DFT results

reaction Ir(CH2CHCH2)(CO)3(g) → Ir(s) + CH2CCH2(g) + 3 CO(g) + 1/2 H2(g)
functional: RPBE//rev-vdW-DF2
remark: this method missed its lab check, putting depositions too far uphill
electronic contribution to the reaction energy: 3.07 eV
ΔG_rxn (200 °C, each gas at 1 bar): 0.38 eV
ΔG_rxn (300 °C, each gas at 1 bar): -0.12 eV
ΔG_rxn (400 °C, each gas at 1 bar): -0.60 eV

the reaction MoH2Cp2(g) + 10 H2O2(g) → Mo(s) + 10 CO2(g) + 16 H2(g)
functional: optB88-vdW//rev-vdW-DF2
remark: this method missed its lab check, putting depositions too far uphill
electronic contribution to the reaction energy: -27.02 eV
ΔG_rxn (200 °C, each gas at 1 bar): -38.24 eV
ΔG_rxn (300 °C, each gas at 1 bar): -39.99 eV
ΔG_rxn (400 °C, each gas at 1 bar): -41.77 eV

reaction Rh(CH2CHCH2)3(g) + 51/4 O2(g) → Rh(s) + 9 CO2(g) + 15/2 H2O(g)
functional: r2SCAN+rVV10//rev-vdW-DF2
remark: this method missed its lab check, putting depositions too far uphill
electronic contribution to the reaction energy: -53.91 eV
ΔG_rxn (200 °C, each gas at 1 bar): -55.12 eV
ΔG_rxn (300 °C, each gas at 1 bar): -55.45 eV
ΔG_rxn (400 °C, each gas at 1 bar): -55.78 eV

reaction RuF5(g) + 5/2 H2O(g) → Ru(s) + 5/4 O2(g) + 5 HF(g)
functional: optB88-vdW//rev-vdW-DF2
remark: this method missed its lab check, putting depositions too far uphill
electronic contribution to the reaction energy: 1.95 eV
ΔG_rxn (200 °C, each gas at 1 bar): 0.19 eV
ΔG_rxn (300 °C, each gas at 1 bar): -0.15 eV
ΔG_rxn (400 °C, each gas at 1 bar): -0.48 eV

reaction Ni(iPr-amd)2(g) + 4 SiH3Cl(g) → NiSi2(s) + 2 CH3CH(CH3)NCCH2(g) + 2 SiCl2(g) + 2 CH3CN(g) + C2H2(g) + 10 H2(g), iPr-amd: N,N'-diisopropylacetamidinate
functional: optB88-vdW//rev-vdW-DF2
remark: this method missed its lab check, putting depositions too far uphill
electronic contribution to the reaction energy: 10.04 eV
ΔG_rxn (200 °C, each gas at 1 bar): 0.35 eV
ΔG_rxn (300 °C, each gas at 1 bar): -1.34 eV
ΔG_rxn (400 °C, each gas at 1 bar): -3.05 eV

growth of solid Ru2Si3 from vapor-phase reactants (2 RuH2(PF3)4 + 6 SiH2I2 → Ru2Si3 + 3 SiI4↑ + 8 PF3↑ + 8 H2↑)
functional: optB88-vdW//rev-vdW-DF2
remark: this method missed its lab check, putting depositions too far uphill
electronic contribution to the reaction energy: 1.07 eV
ΔG_rxn (200 °C, each gas at 1 bar): -6.30 eV
ΔG_rxn (300 °C, each gas at 1 bar): -7.68 eV
ΔG_rxn (400 °C, each gas at 1 bar): -9.04 eV

reaction 6 Al(CH3CH(CH2)CH3)3(g) + Ti(N(CH3)2)2Cl2(g) → TiAl2(s) + 2 Al(CH3CH(CH2)CH3)2(N(CH3)2)(g) + 2 Al(CH3CH(CH2)CH3)2Cl(g) + 5 CH3CH(CH3)CH3(g) + 5 CH3C(CH2)CH3(g)
functional: rev-vdW-DF2
remark: this method missed its lab check, putting depositions too far uphill
electronic contribution to the reaction energy: -0.77 eV
ΔG_rxn (200 °C, each gas at 1 bar): -5.97 eV
ΔG_rxn (300 °C, each gas at 1 bar): -7.00 eV
ΔG_rxn (400 °C, each gas at 1 bar): -8.00 eV

reaction Co(acac)3(g) + 2 SiH4(g) → CoSi2(s) + 6 C2H4(g) + 3 CO2(g) + 5/2 H2(g), acac: acetylacetonate
functional: RPBE//rev-vdW-DF2
remark: this method missed its lab check, putting depositions too far uphill
electronic contribution to the reaction energy: 0.21 eV
ΔG_rxn (200 °C, each gas at 1 bar): -6.21 eV
ΔG_rxn (300 °C, each gas at 1 bar): -7.46 eV
ΔG_rxn (400 °C, each gas at 1 bar): -8.70 eV